The Cl-H pair (Cl on Cu's site and interstitial H) in Cu [Fm-3m] (108-site supercell, 2.46 Å apart, sharing no host neighbours, H beside 5 Cu) was studied in PBEsol on rescaled r2SCAN geometries (remark: not checked against measurements), where its binding energy (positive if they attract) equals 0.041 eV.
The Ti_Al-H_i pair in Al [Fm$\bar{3}$m] (cell with 108 lattice sites, defect–defect distance 3.42 Å, 2 bridging host atoms, H 4-fold coordinated to Al) was studied in r²SCAN (remark: not checked against measurements; may not be converged with the k-mesh), where its binding energy (positive if they attract) equals 0.045 eV.
single Co atom on freestanding 1T-PtSe$_{2}$ monolayer with one Se vacancy in the top Se layer was studied in HSE06+rVV10 on r2SCAN+rVV10 geometries (remark: the same calculation in r2SCAN+rVV10 missed its lab check), where its binding energy (at its deepest site, against the free atom, positive if bound) equals 3.86 eV, its energy relative to the free atom (at the transition state for passing through) equals -1.96 eV, its energy relative to an adatom on the pristine sheet (at its deepest site) equals -2.20 eV and its energy relative to an adatom on the pristine sheet (at the transition state for passing through) equals -0.30 eV.
one Ni atom on free-standing monolayer h-BN with a six-atom hole (one ring) whose 6 rim atoms each carry one H was studied in r2SCAN+rVV10 (remark: this method missed its lab check; the atom pulls one of the sheet's from its place), where its binding energy (at its deepest site, against the free atom, positive if bound) equals 1.56 eV, its energy relative to the free atom (at the transition state for passing through) equals -0.91 eV, its energy relative to bulk Ni (at its deepest site) equals 3.28 eV, its energy relative to bulk Ni (at the transition state for passing through) equals 3.94 eV, its energy relative to an adatom on the pristine sheet (at its deepest site) equals -0.91 eV and its energy relative to an adatom on the pristine sheet (at the transition state for passing through) equals -0.25 eV.
one Nb atom on a substrate-free 1H-TaS$_{2}$ single layer with an isolated S vacancy in the upper atomic plane of S was studied in RPBE on rev-vdW-DF2 geometries (remark: the same calculation in r2SCAN+rVV10 missed its lab check), where its binding energy (at its deepest site, against the free atom, positive if bound) equals 5.40 eV, its energy relative to the free atom (at the transition state for passing through) equals -3.20 eV, its energy relative to an adatom on the pristine sheet (at its deepest site) equals 0.41 eV and its energy relative to an adatom on the pristine sheet (at the transition state for passing through) equals 2.61 eV.
Cu adatom on free-standing graphene with a divacancy having 4 edge C atoms substituted by O was studied in RPBE on r2SCAN+rVV10 geometries (remark: the same calculation in r2SCAN+rVV10 missed its lab check), where its binding energy (at its deepest site, against the free atom, positive if bound) equals 0.26 eV, its energy relative to the free atom (at the transition state for passing through) equals 0.35 eV, its energy relative to an adatom on the pristine sheet (at its deepest site) equals -0.37 eV and its energy relative to an adatom on the pristine sheet (at the transition state for passing through) equals 0.24 eV.
Within rev-vdW-DF2 on r2SCAN+rVV10 geometries, one Cr atom on free-standing monolayer 1H-MoS2 with O in place of one S of the upper face (remark: the same calculation in r2SCAN+rVV10 missed its lab check) is found to have a binding energy (at its deepest site, against the free atom, positive if bound) of 1.63 eV and an energy relative to an adatom on the pristine sheet (at its deepest site) of -0.24 eV.